1. ligand dissociation (Al(N(CH₃)₂)3Br* → Al(N(CH₃)₂)2Br* + N(CH₃)₂*) on the Al termination of Al₃Ta(110): RPBE//rev-vdW-DF2 (remark: this method puts whole depositions too far uphill) reaction energy (each species adsorbed separately) -1.26 eV
2. single Ru-for-Ir substitution 4.4 Å under the mixed Al–Ir termination of IrAl(110): rev-vdW-DF2 (remark: this method missed its lab check on pure metals) substitution energy (Ru taken from solid Ru, Ir returned to solid Ir) 0.16 eV
3. W2N (space group I41/amd), randomly placed O atoms on N sites, 6.2 per 100 lattice sites, or 19% of the N sites: DFT-PBEsol shortest distance from O to the nearest O 2.47 Å, shortest distance from O to the nearest N 2.57 Å, shortest distance from O to the nearest W 2.04 Å, shortest distance from N to the nearest N 2.74 Å, shortest distance from N to the nearest W 2.02 Å, shortest distance from W to the nearest W 2.61 Å
4. gaseous Ru(EtCp)Me(CO)2: PBE0-D3(BJ) shortest Ru-C distance (centre to ligand) 1.854 Å, longest Ru-C distance (centre to ligand) 2.300 Å, intrinsic atomic orbital charge on the central Ru 0.65 e, Bader charge on the central Ru 0.78 e
5. gas-phase silyl group transfer between WO₂Cl₂ and SiH₄ producing WO₂(SiH₃)Cl and HCl: r2SCAN-D4//ωB97X-D3(BJ) (remark: not checked against measurements) activation enthalpy at 298 K (from separated reactants, singlet path) 155.8 kJ/mol
6. InGaZnO4 (space group P2/m), interstitial F, Ga and Zn ordered in rows, charge +2, spin 3/2, about Cs symmetry: DD-PBE0 on HSE06 geometries net spin on all the F atoms 0.04 electrons, net spin on all the Ga atoms -0.05 electrons, net spin on all the In atoms -0.01 electrons, net spin on all the O atoms 2.99 electrons, net spin on all the Zn atoms 0.04 electrons
7. non-crystalline HfO₂ with 6.7 surface OH groups per square nanometer, reaction SiH3Me → SiH2Me* + H* (SiH3Me = methylsilane), 1.19 nm² cell, gas at 10 Pa: transition-state theory on HSE06-D3(BJ)//r2SCAN+rVV10 (remark: r2SCAN+rVV10 missed its lab check on sticking probabilities; one patch of a glass that a learned potential made; the product can fall back, so it assumes a further step that takes 1 s; the product is barely a minimum; with estimated vibrations) log10 of the net rate per site in s⁻¹, ignoring competing reactions (150 °C) -14.5, log10 of the net rate per site in s⁻¹, ignoring competing reactions (250 °C) -14.3, log10 of the net rate per site in s⁻¹, ignoring competing reactions (350 °C) -14.2, log10 of the net rate per site in s⁻¹, ignoring competing reactions (450 °C) -14.2
8. MgCl₂ surface with (101̄4) orientation, reaction Mg* + 2 Cl* + CH4(g) → Mg vacancy + MgCl(CH3)(g) + HCl(g) at a top Mg atom (originally bonded to 5 Cl), 1.56 nm² cell: RPBE//r2SCAN+rVV10 (remark: r2SCAN+rVV10 missed its lab check on which materials etch) overall reaction energy per atom removed 4.08 eV
9. gas-phase dissociative ionization e⁻ + GaMe(OSiH3) → GaMe + SiH3O⁺ (rearranged) + 2 e⁻: CCSD(T)//ωB97X-D3(BJ) (remark: not checked against measurements) thermochemical threshold energy at 0 K 9.35 eV
10. gas-phase reaction Ru(C2H5)Cp(CO)2 → RuHCp(CO)2 + C2H4: PBE0-D3(BJ) (remark: the same calculation in ωB97M-V missed its lab check on main-group barriers; a bond opens before this saddle, over an unknown barrier) activation enthalpy at 298 K (one step) 199.5 kJ/mol, activation entropy at 298 K and 1 bar (one step) 2 J/(mol K)
11. the gas-phase ligand exchange BCl3 + Zn(C2H5)2 → BCl2CH2CH3 + Zn(C2H5)Cl: PW6B95-D3(BJ)//ωB97X-D3(BJ) (remark: not checked against measurements) reaction enthalpy at 298 K -113.3 kJ/mol
12. HF on β-Si₃N₄(0001) with 6.0 Cl and 6.0 NH per nm², coverage 0.67 per nm², intact: RPA@PBEsol//r2SCAN+rVV10 (remark: not checked against measurements; at best metastable, as a reacted form is lower in r2SCAN+rVV10) adsorption energy (negative if bound) -0.10 eV
13. Zr(Hf) substitutional point defect at the 180° domain wall with (100) wall plane in FE orthorhombic Pca2_1 HfO₂, with the tetragonal pattern kept and the polar layers in register, charge 0, defect at (0, 0, 0) of the non-polar parent's cell, one defect per 51 Å² of wall, wall moving with oxygen staying in its cation tetrahedron: r2SCAN on r2SCAN+rVV10 geometries (remark: not checked against measurements; depends on the cell's width) barrier for the same area of wall without the defect 0.321 eV
14. gaseous PtMe2(cod), name: (1,5-cyclooctadiene)dimethylplatinum: ωB97M-V//ωB97X-D3(BJ) (remark: not checked against measurements; more diffuse functions might bind the anion more; the ion is at best metastable; a dipole-bound anion wouldn't show in this basis) adiabatic electron affinity -0.19 eV
15. reaction Mo((CH3)3CN)(N(CH3)2)2* → Mo(N(CH3)2)2* + (CH3)3CN* on Si-terminated tetragonal MoSi2(112): rev-vdW-DF2 (remark: this method puts whole depositions too far uphill) reaction energy (each species adsorbed separately) -0.84 eV
16. polar orthorhombic (Pca21) ZrO2, (111) film at -1% biaxial strain, lowest unconstrained path found for polarization reversal in 32 formula units: HSE06 on r2SCAN+rVV10 geometries computed band gap (at the transition state) 5.62 eV
17. thermal ALD recipe for NiSi with NiCl₂(TMEDA) first, SiH₄ second and H₂ third on (111)-oriented, Ni/Si-terminated NiSi, doses: 10 Pa for 2 s then 100 Pa for 10 s then 100 Pa for 10 s, with 5 s purges, tmeda: tetramethylethylenediamine: a mean-field microkinetic model on rev-vdW-DF2 (worse than guessing on published processes) (remark: this model missed its lab check; growth from the precursor alone may be false; the model has no sink for the precursor's carbon, so any that stays limits growth; some by-products' volatility is assumed; no growth of NiSi; that may be false, as this functional puts deposition too far uphill; not yet steady) net Ni growth per cycle (100 °C) 0.068 atoms/nm², net Si growth per cycle (100 °C) 0.034 atoms/nm²
18. formation of [In(C₅H₇O₂)(H₂O)₄]²⁺ and 2 H₂O from [In(H₂O)₆]³⁺ and C₅H₇O₂⁻ in aqueous solution, ligand, in any protonation state: acetylacetonate: ωB97M-V/SMD//B3LYP-D4 with 12 explicit outer waters (remark: this method missed its lab check; the method's mean absolute error on like measurements is 1.8 log units) log10 of the binding constant at 25 °C 11.4, standard Gibbs energy of reaction at 25 °C -65.0 kJ/mol
19. Al impurity in a Σ3 [11̄0](112) symmetric tilt boundary of FCC Cu, substituting for Cu, 3.19 solute atoms per nm²: LAK + Landauer transport (remark: the same calculation in r2SCAN missed its lab check on pure metals' clean boundaries; may not be converged) specific resistance added to the clean boundary's 0.080 fΩ m², specific resistance 0.190 fΩ m², mean electron reflection probability 17.6 %, Landauer conductance per area 0.9272 ×10¹⁵ S/m²
20. amorphous Ga-Zn oxide (Ga:Zn = 5:1), O atom (bonded to 2 Ga; 2.85 Å from the defect) at interstitial H (charge -1; as H on metal; nearest metals Ga at 1.5 Å, Ga at 2.0 Å, Ga at 3.2 Å, Zn at 3.3 Å and Ga at 3.6 Å): HSE06 on r2SCAN geometries (remark: such values missed their lab check; a learned potential made the glass; usually not the lowest form at this charge; includes a lasting rearrangement of the glass) quadrupole coupling C_Q of ¹⁷O -5.30 MHz
21. amorphous In-Ga-Zn oxide (In:Ga:Zn = 4:2:3), O atom (bonded to 2 In and 1 Ga; 2.96 Å from the defect) at an O vacancy holding one H (charge -1; as H on metal; the missing O was bonded to 1 In, 1 Ga and 1 Zn; nearest metals Zn at 1.8 Å, In at 1.8 Å, In at 2.8 Å, In at 2.9 Å and Ga at 3.1 Å): HSE06 on r2SCAN geometries (remark: such values missed their lab check; a learned potential made the glass; metals trap two of the electrons, and in HSE06 such forms are almost never as stable as charge +1) quadrupole coupling C_Q of ¹⁷O 5.89 MHz
22. Al, substitutional Re impurity (Re_Al): DFT-PBEsol (remark: this method missed its lab check) isotropic principal value of the elastic dipole (positive if it expands the crystal) -4.5 eV
23. gaseous PI, name: phosphorus monoiodide: ωB97M-V//ωB97X-D3(BJ) P 3p share of the extra electron's orbital in the relaxed anion 90 %, I 5p share of the extra electron's orbital in the relaxed anion 9 %, root-mean-square radius of the extra electron's orbital in the relaxed anion 1.8 Å
24. gaseous MoCp(allyl)(CO), name: (allyl)(carbonyl)(cyclopentadienyl)molybdenum: ωB97M-V//ωB97X-D3(BJ) (remark: a ground state's spin is unsure) Mo 4d share of the orbital emptied by vertical ionization 73 %, C 2p share of the orbital emptied by vertical ionization 14 %, O 2p share of the orbital emptied by vertical ionization 7 %, root-mean-square radius of the orbital emptied by vertical ionization 1.6 Å